Computed values

the reaction Mo(C6H6)* → Mo* + C6H6* on Mo(110) precovered with 10.7 O per nm², 1.12 nm² cell by r2SCAN+rVV10//rev-vdW-DF2 (remark: the same calculation in rev-vdW-DF2 missed its lab check on clean surfaces' barriers; the layer has a lower arrangement that the search missed; the clean surface was searched harder than the layer; only an estimate, as no saddle converged; it binds differently on the clean surface) => E$_{TS}$(covered) − E$_{TS}$(clean), both relative to the gas phase 2.66 eV
NH$_3$* → NH$_2$* + H* on EtCp-precovered Ru(0001) (1.3 EtCp/nm²), cell cross-section 1.59 nm^2 by rev-vdW-DF2 (remark: this method missed its lab check on clean surfaces' barriers; the clean surface's cell may differ in width) => E$_{TS}$(covered) − E$_{TS}$(clean), both relative to the gas phase 0.23 eV
dissociation of adsorbed SiH(CH$_3$)$_3$ into adsorbed Si(CH$_3$)$_3$ and H on F-precovered Ir(111) (11.6 F atoms per nm²), cell cross-section 1.03 nm^2 by optB88-vdW//rev-vdW-DF2 (remark: the same calculation in rev-vdW-DF2 missed its lab check on clean surfaces' barriers; the clean surface's value is doubtful; it binds differently on the clean surface) => E$_{TS}$(covered) − E$_{TS}$(clean), both relative to the gas phase -1.64 eV
reaction RhCp(CO)2* → Rh(cyclo[CCHCHCHCH])(CO)2* + H* on Rh(111) precovered with 5.7 CO per nm², cell cross-section 1.57 nm^2 by r2SCAN+rVV10//rev-vdW-DF2 (remark: the same calculation in rev-vdW-DF2 missed its lab check on clean surfaces' barriers; the barrier may be too high, as the path starts above the reactants' lowest state; the slab's lower magnetic state isn't used; the clean surface's value is doubtful; the clean surface's cell may differ in width) => E$_{TS}$(covered) − E$_{TS}$(clean), both relative to the gas phase 0.00 eV